DFT results

Al₆GaCuLa₂ (space group P4mm, No. 99) by r2SCAN => width of the hyperbolic region 0.00 eV, mean interband ε″ (800–2500 nm) 49
Cu₂Pt₅Pd₅ (space group C2/m, No. 12) by r2SCAN => L* (CIELAB colour) 88, a* value 0.00, CIELAB b* (+ yellow, − blue) 5, C* 5
Rh₂CoTi₃ (space group P4/mmm, No. 123) by r2SCAN => Ti 3d electron count per atom (filled states) 2.8, occupied Ti 3d band centre relative to EF -2.62 eV, Co 3d electron count per atom (filled states) 7.7, occupied Co 3d band centre relative to EF -2.77 eV, Rh 4d electron count per atom (filled states) 8.3, occupied Rh 4d band centre relative to EF -3.69 eV
Ni₃Th₇ (space group P6₃mc, No. 186) by r2SCAN => absorption cross section per unit volume of a small sphere in water from 400 to 700 nm 12 μm²/μm³, absorption cross section per unit volume of a small sphere in water from 700 to 1350 nm 2.4 μm²/μm³
La3HfSb5 (space group P63/mcm) by r2SCAN+rVV10 => unscreened Drude ħω_p 3.11 eV, lowest bare plasma energy over all polarisations 1.80 eV, lowest plasmon frequency 14.56 eV, total solar absorptance of an opaque surface 51 %, fraction of daylight transmitted by a 10-nm-thick film 24 %, width of the hyperbolic region 0.00 eV
MnAgI₄ (space group I4̄, No. 82) by r2SCAN+U+rVV10 => first-neighbor distance r(Mn–I) 2.68 Å, first-neighbor distance r(Ag–I) 2.78 Å
CrPdTe₆ (space group P1̄, No. 2) by r2SCAN+rVV10 => magnitude of the spin contribution to the chromium magnetic moment in the presence of SOC 2.80 μ_B
Gd3Pd2 (space group P21/c) by r2SCAN => log-log slope of magnetic moment versus volume 0.10, bulk modulus (K) 71.3 GPa